Computed values

- Ba3Al2Si2 (space group Immm), Ge_Si, Ge doping level: 25%: DFT-PBEsol density of states within about 0.4 eV of the Fermi level 0.528 states/eV per atom
- CaCuP (space group P63/mmc): DFT-r2SCAN (remark: doubtful: the average over energy may be far from the value at the Fermi level itself, and can even change the other way) density of states within about 0.4 eV of the Fermi level 0.168 states/eV per atom
- Zr4WC5 (space group R-3m), neutral W-on-Zr antisite (site 1 of 2), 30-atom cell: DFT-PBEsol density of states within about 0.4 eV of the Fermi level 0.253 states/eV per atom
- CaMnCoP2 (space group I-4m2), neutral Co_Mn, cell size N_atoms = 25: MS2 density of states within about 0.4 eV of the Fermi level 0.437 states/eV per atom
- Re2Mo2S3Se2Te3 (space group Cm): rev-vdW-DF2 density of states within about 0.4 eV of the Fermi level 0.415 states/eV per atom
- RuCuAl2 (space group P4/mmm), neutral C_i, cell size N_atoms = 32: DFT-r2SCAN density of states within about 0.4 eV of the Fermi level 0.278 states/eV per atom
- MnVAlB2 (space group C2/m): WC density of states within about 0.4 eV of the Fermi level 0.512 states/eV per atom
- W6RhPt (space group P4/mmm), Ga_Pt, site fraction 1/4: DFT-PBEsol density of states within about 0.4 eV of the Fermi level 0.777 states/eV per atom